{"compound": "CsBiBeCl₆", "space_group": "P3", "method": "r2SCAN+rVV10", "E(VB) − E(VB−1) [eV]": 0.00}
{"compound": "TaPNCl₇", "space_group": "P2₁/c", "method": "r2SCAN+rVV10", "E(VB) − E(VB−1) [eV]": 0.00}
{"compound": "SbPoCl", "space_group": "P3m1", "method": "r2SCAN+rVV10", "E(VB) − E(VB−1) [eV]": 0.85}
{"compound": "BaSm2S4", "space_group": "Pnma", "method": "r2SCAN+rVV10", "E(VB) − E(VB−1) [eV]": 0.00}
{"compound": "CsLiThSe₃", "space_group": "Cmcm", "method": "r2SCAN+rVV10", "E(VB) − E(VB−1) [eV]": 0.00}
{"compound": "Al₂SbAs", "space_group": "P-4m2", "method": "r2SCAN+rVV10", "E(VB) − E(VB−1) [eV]": 0.00}
{"compound": "CsAgGa2Br8", "space_group": "P-3", "method": "r2SCAN+rVV10", "E(VB) − E(VB−1) [eV]": 0.00}
{"compound": "C₁₆H₁₅AgN₄O₃S", "space_group": "P-1", "method": "r2SCAN+rVV10", "E(VB) − E(VB−1) [eV]": 0.03}
{"compound": "C9H8N2O", "space_group": "P21", "method": "r2SCAN+rVV10", "E(VB) − E(VB−1) [eV]": 0.00}
{"compound": "Ag₃InF₆", "space_group": "R-3c", "method": "DFT (r2SCAN)", "E(VB) − E(VB−1) [eV]": 0.00}
{"compound": "Ga₄SnO₇", "space_group": "Pmn2₁", "method": "DFT (r2SCAN)", "E(VB) − E(VB−1) [eV]": 0.00}
{"compound": "Tl₂ZrS₃", "space_group": "P2₁/m", "method": "r2SCAN+rVV10", "E(VB) − E(VB−1) [eV]": 0.43}
{"compound": "Cu₂(CH₄N₂S)(CN)₂", "space_group": "P2₁", "method": "DFT (r2SCAN)", "E(VB) − E(VB−1) [eV]": 0.00}
{"compound": "Cs₂ZrF₆", "space_group": "P-3m1", "method": "DFT (r2SCAN)", "E(VB) − E(VB−1) [eV]": 0.00}
{"compound": "TmSbO₄", "space_group": "P2₁/c", "method": "DFT (r2SCAN)", "E(VB) − E(VB−1) [eV]": 0.00}
{"compound": "CdAu2Br4", "space_group": "I-42m", "method": "r2SCAN+rVV10", "E(VB) − E(VB−1) [eV]": 0.00}
{"compound": "MgCdS₂", "space_group": "I-42d", "method": "DFT (r2SCAN)", "E(VB) − E(VB−1) [eV]": 0.00}
{"compound": "AuIn5Se8", "space_group": "C2", "method": "r2SCAN+rVV10", "E(VB) − E(VB−1) [eV]": 0.08}
{"compound": "NaBiCr2O8", "space_group": "I-4m2", "method": "DFT (r2SCAN)", "E(VB) − E(VB−1) [eV]": 0.05}
{"compound": "Ba2YGaO5", "space_group": "P21/c", "method": "DFT (r2SCAN)", "E(VB) − E(VB−1) [eV]": 0.00}
{"compound": "LiTlCdO3", "space_group": "P21/m", "method": "DFT (r2SCAN)", "E(VB) − E(VB−1) [eV]": 0.00}
{"compound": "Ag₂UW₂O₁₀", "space_group": "Pnma", "method": "DFT (r2SCAN)", "E(VB) − E(VB−1) [eV]": 0.00}
{"compound": "Fr₂Na₃Br₅", "space_group": "C2/m", "method": "r2SCAN+rVV10", "E(VB) − E(VB−1) [eV]": 0.05}
{"compound": "RbTlCaCl₆", "space_group": "P312", "method": "r2SCAN+rVV10", "E(VB) − E(VB−1) [eV]": 0.00}
{"compound": "RbAcTa₂O₇", "space_group": "P4/mmm", "method": "DFT (r2SCAN)", "E(VB) − E(VB−1) [eV]": 0.00}
{"compound": "Cd₃PI₂Br", "space_group": "Pm", "method": "r2SCAN+rVV10", "E(VB) − E(VB−1) [eV]": 0.02}
{"compound": "Tl₃Tm₂YS₆", "space_group": "C2/m", "method": "r2SCAN+rVV10", "E(VB) − E(VB−1) [eV]": 1.02}
{"compound": "Ba₂GeO₄", "space_group": "Pnma", "method": "DFT (r2SCAN)", "E(VB) − E(VB−1) [eV]": 0.00}
{"compound": "Ra₂PdO₃", "space_group": "Immm", "method": "DFT (r2SCAN)", "E(VB) − E(VB−1) [eV]": 0.34}
{"compound": "Rb₂InP₂S₇", "space_group": "C2/m", "method": "r2SCAN+rVV10", "E(VB) − E(VB−1) [eV]": 0.05}
{"compound": "K₅PPo", "space_group": "P4/mmm", "method": "r2SCAN+rVV10", "E(VB) − E(VB−1) [eV]": 0.00}
{"compound": "2H-LiNbS₂", "method": "DFT (r2SCAN)", "E(VB) − E(VB−1) [eV]": 0.64}